Calculated properties

1T-VTe2 (space group P-3m1), +3% biaxial strain in the (0001) plane, other dimensions held | PBEsol+DMFT | max. long-lived d moment (PM state): 1.152 μB | max. instantaneous d moment: 2.176 μB | quasiparticle mass renormalisation: 2.141
GaLi5Mn2 (space group Pbam), in the unit cell of Mn2Ag5Ga | PBEsol+DMFT | max. long-lived d moment (PM state): 3.653 μB | max. instantaneous d moment: 3.740 μB
Ni2GdP2 (space group I4/mmm), ε_[100] = +1.6%, uniaxial | PBEsol+DMFT | max. long-lived d moment (PM state): 0.018 μB | max. instantaneous d moment: 0.968 μB | quasiparticle mass renormalisation: 1.146
Mn3Fe2Co (space group Cm) | PBEsol+DMFT | max. long-lived d moment (PM state): 1.666 μB | max. instantaneous d moment: 2.544 μB
NbReVS6 (space group Cm) | PBEsol+DMFT | max. long-lived d moment (PM state): 0.341 μB | max. instantaneous d moment: 1.802 μB | quasiparticle mass renormalisation: 1.248
CuFeS2 (copper iron disulfide) (space group I-4) | PBEsol+DMFT | max. long-lived d moment (PM state): 2.247 μB | max. instantaneous d moment: 2.678 μB
Mg2ZrTiO6 (space group R3), +2% biaxial strain in the (11-20) plane | PBEsol+DMFT | max. long-lived d moment (PM state): 0.000 μB | max. instantaneous d moment: 1.158 μB
Mo2VHfN2 (space group Amm2) | PBEsol+DMFT | max. long-lived d moment (PM state): 0.170 μB | max. instantaneous d moment: 1.778 μB | quasiparticle mass renormalisation: 1.201